According to r2SCAN, LiCuF$_{2}$ [R$\bar{3}$m] has a conduction-band density-of-states effective mass of 2.1 mₑ, a N$_{c}$ at 300 K of 7.5e+19 cm⁻³, an energy offset of the second conduction band from the first of 4.86 eV, a hole effective mass of 2.4 mₑ, a hole density-of-states effective mass of 13 mₑ and an effective density of states in the valence band at 300 K of 1.1e+21 cm⁻³.
According to r2SCAN, Hf$_{2}$NbPd [P4/mmm] has an elastic constant C$_{11}$ of 180 GPa, an elastic constant C$_{12}$ of 160 GPa, an elastic constant C$_{13}$ of 116 GPa, an elastic constant C$_{33}$ of 192 GPa, an elastic constant C$_{44}$ of 66.3 GPa and an elastic constant C$_{66}$ of 68.4 GPa.
At the r2SCAN level, copper selenite [P2$_{1}$/c] shows a m$_{h}$* along b of 7.9 mₑ, a hole eff. mass (c direction) of 14 mₑ and a hole effective mass perpendicular to the bc plane of 26 mₑ.
At the r2SCAN level, Hf$_{2}$TaAlB$_{8}$ [P6/mmm] shows a shear modulus of 180 GPa, a Young's modulus of 434 GPa, a Poisson coefficient of 0.21, a ρ of 9.64 g/cm3, a bulk modulus −V(∂P/∂V) of 243 GPa and a universal elastic anisotropy (A$_{U}$) of 0.67.
According to r2SCAN+rVV10 shifted to the HSE06 gap, C$_{12}$H$_{8}$CuN$_{4}$O$_{2}$ [P$\bar{1}$] has a refractive index at 589 nm nearly normal to the bc plane of 1.54, a RI at 589 nm (30° from the c axis) of 2.02 and a n (λ = 589 nm, E at 56° to b) of 2.08.
At the r2SCAN level, Co$_{2}$Ni$_{9}$Zn [P4/mmm] shows a reflectivity (450 nm) of 66 %, a reflectivity (550 nm) of 67 %, a reflectivity (633 nm) of 68 % and a reflectivity (650 nm) of 68 %.
At the r2SCAN level, Mg$_{4}$AuIn$_{2}$ [I4/mmm] shows a D(E$_{F}$) of 0.32 per eV per atom.
At the r2SCAN+rVV10 level, Y$_{4}$SiSb$_{2}$ [I$\bar{4}$2d] (remark: metallic, and in good metals electrons carry most of the heat) shows a Pugh's ductility index (B/G) of 1.82, a v$_{l}$ of 4.67 km/s, a transverse acoustic velocity of 2.63 km/s, an average sound velocity of 2.93 km/s, a Θ$_{D}$ of 292 K and a theoretical minimum κ$_{L}$ of 0.62 W/m·K.
At the r2SCAN+U level, LiMgMoCl$_{6}$ [P$\bar{3}$1c] shows a ΔH$_{f}$ of -1.74 eV/atom.
According to r2SCAN+rVV10, CuC$_{2}$NH$_{2}$Br [P$\bar{1}$] has an electron effective mass at 15° from the b axis of 1.3 mₑ, a m$_{e}$* at 11° from a of 6.1 mₑ and an effective electron mass at 5° to the ab-plane normal of 32 mₑ.
At the r2SCAN level, Sr$_{4}$Ag$_{2}$Ga [R$\bar{3}$m] shows a reflectivity (450 nm) of 46 %, a reflectivity (550 nm) of 58 %, a reflectivity (633 nm) of 68 % and a reflectivity (650 nm) of 70 %.
According to r2SCAN, Pd$_{6}$CuAs [I4/mmm] has a nearest-neighbour bond length d(Pd–As) of 2.57 angstrom, a nearest-neighbour bond length d(Pd–Cu) of 2.57 angstrom and a minimum Pd–Pd interatomic distance of 2.78 angstrom.
At the r2SCAN level, BaLaAu$_{4}$ [P6/mmm] shows a shear modulus of 13.5 GPa, a Young's modulus of 37.8 GPa, a Poisson coefficient of 0.40, a ρ of 11.1 g/cm3, a bulk modulus −V(∂P/∂V) of 56.0 GPa and a universal elastic anisotropy (A$_{U}$) of 1.4.
At the r2SCAN+rVV10 level, CsTlGeO$_{2}$Se [P$\bar{1}$] shows a nearest-neighbour bond length d(Ge–O) of 1.72 angstrom, a nearest-neighbour bond length d(Ge–Se) of 2.29 angstrom, a nearest-neighbour bond length d(Tl–O) of 2.48 angstrom and a nearest-neighbour bond length d(Cs–O) of 3.07 angstrom.
At the r2SCAN level, Sc$_{14}$ZrAl [Amm2] shows a plasma energy of 1.05 eV, a root-mean-square Fermi velocity of 1.04 ×10⁵ m/s, a product of resistivity and mean free path of 51.2 ×10⁻¹⁶ Ω m², a minimum plasma energy ħω_p of 0.96 eV, a maximum Drude plasma frequency of 1.18 eV and a ρλ along the most favorable axis of 40.3 ×10⁻¹⁶ Ω m².
At the r2SCAN level, La2Mg4PdAg [Amm2] shows a principal EFG component V$_{zz}$ at the Pd site of 13.8 ×10²¹ V/m², a quadrupole asymmetry parameter for palladium of 0.32, a size of the Pd NMR quadrupolar coupling C$_{Q}$ of 220 MHz, a highest NQR transition frequency for Pd of 64.7 MHz, a principal EFG component V$_{zz}$ at the Ag site of 12.3 ×10²¹ V/m² and a quadrupole asymmetry parameter for silver of 0.33.
At the r2SCAN+rVV10 shifted to the HSE06 gap level, C7H6N2S3 [P21/c] shows a refractive index along the b axis at 589 nm of 1.78, a n (λ = 589 nm, E at 15° to a) of 2.09 and a RI at 589 nm (27° from the c axis) of 3.26.
According to r2SCAN, Zr$_{6}$C$_{2}$N [P4$_{2}$/mnm] has a cell volume per atom of 16.8 A^3/atom.
According to r2SCAN, AcGa$_{2}$BO$_{6}$ [C2/c] has a mean Bader basin volume V$_{Bader}$ of Ga of 9.5 Å^3, a mean Bader basin volume V$_{Bader}$ of Ac of 20.9 Å^3, a mean Bader basin volume V$_{Bader}$ of B of 1.1 Å^3 and a mean Bader basin volume V$_{Bader}$ of O of 14.8 Å^3.
According to r2SCAN, Y$_{2}$IrAuGa$_{4}$ [Amm2] has a plasma energy of 3.90 eV, a root-mean-square Fermi velocity of 5.52 ×10⁵ m/s, a product of resistivity and mean free path of 19.0 ×10⁻¹⁶ Ω m², a minimum plasma energy ħω_p of 3.03 eV, a maximum Drude plasma frequency of 4.81 eV and a ρλ along the most favorable axis of 12.8 ×10⁻¹⁶ Ω m².
At the r2SCAN level, Sr$_{5}$Ni$_{2}$Zn$_{5}$ [C2/m] shows a reflectivity (450 nm) of 57 %, a reflectivity (550 nm) of 57 %, a reflectivity (633 nm) of 59 % and a reflectivity (650 nm) of 59 %.
According to r2SCAN, ZrRhIr$_{2}$ [P4/mmm] has a plasma energy of 6.16 eV, a root-mean-square Fermi velocity of 5.84 ×10⁵ m/s, a product of resistivity and mean free path of 8.08 ×10⁻¹⁶ Ω m², a minimum plasma energy ħω_p of 5.74 eV, a maximum Drude plasma frequency of 6.36 eV and a ρλ along the most favorable axis of 7.61 ×10⁻¹⁶ Ω m².
At the r2SCAN level, CuPtF6 [Cc] shows an electron mass 16° off the [101] direction of 6.7 mₑ, a m$_{e}$* along b of 18 mₑ and an electron mass 18° off the [10$\bar{1}$] direction of 20 mₑ.
At the HSE06 level, K5Cd3F12 [P-62m] shows a theoretical VBM–CBM gap of 0.00 eV.